With PBE, we obtain for Fe1 O3 Rh1 (R$\bar{3}$, No. 148) a spontaneous magnetization μ_0M_s in GGA-PBE of 0.00 T. Calculations on Bi2 Hg1 Te3 (R$\bar{3}$m, No. 166) with r2SCAN+rVV10 yield a calculated E$_{gap}$ of 0.3 eV. Calculations on Cs2KGdCl6 (P21/c) with PBE yield a formation energy from the elements of -2.2 eV/atom. Calculations on Cs3 O4 Pa1 (I$\bar{4}$m2, No. 119) with r²SCAN yield a volume per atom of 24 Å³ per atom. Calculations on Ba3Er4O9 (R3) (gap: HSE06, wavelength: 589, thickness: 500) with PBE with independent particles and HSE06's gap yield a high-frequency dielectric constant ε$_{∞}$ in the independent-particle approximation of 3.89. With r²SCAN, we obtain for Ge4 Li1 Tc1 (I4/mcm, No. 140) (treated as non-magnetic) a bulk modulus K of 69 GPa. With RPBE against the same mixture, we obtain for C6 Na1 (P6$_{3}$/mmc, No. 194) (compare: mixture) an energy above the competing-phase mixture (RPBE) of 62 meV/atom. With r²SCAN, we obtain for SrLuNi8B2 (P6/mmm) a calculated E$_{gap}$ of 0.0 eV.